First-principles data

(0001) facet of wurtzite-type ZnO bearing 5.6 bridging hydroxyl (OH) groups per square nanometer, reaction MoO2Cl2 → MoO2Cl* + Cl* at a full inhibitor layer of (dimethylamino)trimethylsilane (bound by SiMe3(NMe2) + H* → SiC3H9* + C2H7N; 2.8 per nm²), simulation cell cross-section 1.44 nm² | HSE06-D3(BJ)//r²SCAN+rVV10 (remark: not checked against measurements; a product has no bond to the surface, and might desorb; a surface atom is drawn up, over an unknown barrier; the polar slab has an unscreened field) | reaction energy to the adsorbed products, relative to the separated reactants: -0.98 eV
amorphous HfO₂ surface with an OH density of 6.7 nm⁻², reaction C8H18O3P* + H2O → OctPO3H2 + OH* at a full inhibitor layer of octylphosphonic acid (bound by OctPO3H2 + OH* → PC8H17O3* + H* + H2O; 5.0 per nm²), simulation cell cross-section 1.19 nm² | rev-vdW-DF2//r²SCAN+rVV10 (remark: r2SCAN+rVV10 missed its lab check on layers' densities and losses; one patch of a glass that a learned potential made; other bonds change too) | reaction energy to the adsorbed products, relative to the separated reactants: 0.17 eV | reaction energy between isolated reactants and isolated products: 1.44 eV | desorption energy of the gaseous by-product: 1.27 eV
amorphous Al₂O₃ with a surface F density of 7.2 nm⁻², reaction F* + HfCl4 → Cl* + HfFCl3 at a full inhibitor layer of (dimethylamino)trimethylsilane (bound by SiMe3(NMe2) → SiMe3(NMe2)*; 0.9 per nm²), simulation cell cross-section 1.11 nm² | ωB97M-V//r²SCAN+rVV10 (remark: not checked against measurements; one patch of a glass that a learned potential made; the slab has a lower form) | reaction energy to the adsorbed products, relative to the separated reactants: -1.55 eV | reaction energy between isolated reactants and isolated products: -0.04 eV
bare Cu(111) surface, reaction [C3H3N2]* + Ru(tmm)(CO)3 → [C3H3N2]Ru(tmm)(CO)2* + CO (Ru(tmm)(CO)3 = tricarbonyl(trimethylenemethane)ruthenium) at a full inhibitor layer of imidazole (bound by imidazole → C3H3N2* + ½ H2; 6.1 per nm²), less one molecule per cell,, simulation cell cross-section 1.48 nm² | optB88-vdW//r²SCAN+rVV10 (remark: not checked against measurements) | reaction energy to the adsorbed products, relative to the separated reactants: 0.61 eV
amorphous SiO₂ surface with an OH density of 4.1 nm⁻², reaction O-H* + CCTBA → O-Co2(CO)6(C6H10·H)* (CCTBA = dicobalt hexacarbonyl tert-butylacetylene) at a full inhibitor layer of (dimethylamino)trimethylsilane (bound by SiMe3(NMe2) + H* → SiC3H9* + C2H7N; 2.8 per nm²), less one molecule per cell,, simulation cell cross-section 1.45 nm² | optB88-vdW//r²SCAN+rVV10 (remark: not checked against measurements; one patch of a glass that a learned potential made; the slab has a lower form) | reaction energy to the adsorbed products, relative to the separated reactants: 0.74 eV
bare W(110) surface, reaction [C6H13F3NSi]* + Hf(NMe2)4 → NMe2* + [C6H13F3NSi]Hf(NMe2)3* (Hf(NMe2)4 = tetrakis(dimethylamido)hafnium) at a full inhibitor layer of (dimethylamino)dimethyl(3,3,3-trifluoropropyl)silane (bound by SiMe2(C2H4CF3)(NMe2) → SiC6H13NF3* + CH3*; 1.3 per nm²), simulation cell cross-section 1.48 nm² | r²SCAN+rVV10 (remark: not checked against measurements; other bonds change too; the reference layer relaxed to a lower form) | reaction energy to the adsorbed products, relative to the separated reactants: -0.60 eV
bare TiN(100), reaction Hf(MeCp)2Me2 → Hf(MeCp)2Me* + Me* (Hf(MeCp)2Me2 = dimethylbis(methylcyclopentadienyl)hafnium), 1.78 nm² cell | r²SCAN+rVV10 (remark: not checked against measurements) | reaction energy to the adsorbed products relative to the separated reactants (annealed surface): -0.90 eV
bare Ru(0001) surface, reaction AlHMe2 → AlCH3* + H* + CH3* (in which further bonds part too; AlHMe2 = hydridodimethylaluminium), simulation cell cross-section 1.01 nm² | RPBE//r²SCAN+rVV10 (remark: not checked against measurements) | reaction energy to the adsorbed products relative to the separated reactants (annealed surface): -2.26 eV
bare Rh(111), reaction Hf(NMe2)4 → C8H23HfN4* + H* (by C-H scission; Hf(NMe2)4 = tetrakis(dimethylamido)hafnium), 0.99 nm² cell | RPBE//r²SCAN+rVV10 (remark: not checked against measurements; its electronic state is in doubt; r2SCAN+rVV10's magnetism here may be an artefact) | reaction energy to the adsorbed products, relative to the separated reactants: 0.14 eV
bare cubic TaN(100), distorted, reaction Hf(NMe2)4 → Hf(NMe2)3* + NMe2* (Hf(NMe2)4 = tetrakis(dimethylamido)hafnium) at a full inhibitor layer of (dimethylamino)trimethylsilane (bound by SiMe3(NMe2) → SiC5H14N* + ½ H2; 1.9 per nm²), 1.54 nm² cell | r²SCAN+rVV10 (remark: not checked against measurements; its electronic state is in doubt; the ideal slab's distortion is peculiar to this cell) | reaction energy to the adsorbed products, relative to the separated reactants: -0.76 eV
a-WO₃ with 4.1 OH/nm² (W native oxide model), reaction MoCl5 → MoCl4* + Cl* at a full inhibitor layer of ethanol (bound by EtOH + OH* → C2H5O* + H2O; 3.4 per nm²), less one molecule per cell,, simulation cell cross-section 1.46 nm² | HSE06-D3(BJ)//r²SCAN+rVV10 (remark: not checked against measurements; one patch of a glass that a learned potential made) | reaction energy to the adsorbed products, relative to the separated reactants: -1.31 eV
molybdenum (110) surface with an ordered (2×1) oxygen adlayer in three-fold hollows at half-monolayer coverage, reaction MoO2Cl2 → MoO2Cl* + Cl* at a full inhibitor layer of aniline (bound by aniline → C6H6N* + ½ H2; 3.9 per nm²), simulation cell cross-section 1.82 nm² | r²SCAN+rVV10 (remark: not checked against measurements; the inhibitors move aside, over an unknown barrier) | reaction energy to the adsorbed products, relative to the separated reactants: -0.02 eV
wurtzite CoO(0001) with 5.7 bridging OH per nm² (a model of cobalt's native oxide), reaction HfCl4 → HfCl3* + Cl* at a full inhibitor layer of butylphosphonic acid (bound by BuPO3H2 → PC4H10O3* + H*; 2.8 per nm²), 1.40 nm² cell | HSE06-D3(BJ)//r²SCAN+rVV10 (remark: not checked against measurements; other bonds change too) | reaction energy to the adsorbed products, relative to the separated reactants: -1.81 eV
amorphous Si₃N₄ with F and NH surface densities of 4.3 and 4.3 nm⁻², respectively, reaction N-H* + Ru(EtCp)2 → N-Ru(EtCp)* + EtCpH (Ru(EtCp)2 = bis(ethylcyclopentadienyl)ruthenium), simulation cell cross-section 1.16 nm² | rev-vdW-DF2//r²SCAN+rVV10 (remark: not checked against measurements; its edge-sharing tetrahedra may be unusually reactive; one patch of a glass that a learned potential made; the slab has a lower form) | reaction energy to the adsorbed products, relative to the separated reactants: 0.62 eV | reaction energy between isolated reactants and isolated products: 2.34 eV | desorption energy of the gaseous by-product: 1.72 eV
Mo native oxide, modeled as a-MoO₃ with 4.1 OH/nm², reaction Mo(MeCp)(CO)2(NO) → Mo(CO)2(NO)* + MeCp* (Mo(MeCp)(CO)2(NO) = dicarbonyl(methylcyclopentadienyl)(nitrosyl)molybdenum), simulation cell cross-section 1.46 nm² | r²SCAN+rVV10 (remark: not checked against measurements; a structure isn't fully relaxed; one patch of a glass that a learned potential made; other bonds change too) | reaction energy to the adsorbed products, relative to the separated reactants: -0.82 eV
H/Si(100)-(2×1) at one H per dimer atom, reaction MoO2(acac)2 → MoC10H14O5* + O* (MoO2(acac)2 = bis(acetylacetonato)dioxomolybdenum), simulation cell cross-section 2.36 nm² | optB88-vdW//r²SCAN+rVV10 (remark: not checked against measurements; other bonds change too) | reaction energy to the adsorbed products, relative to the separated reactants: -1.78 eV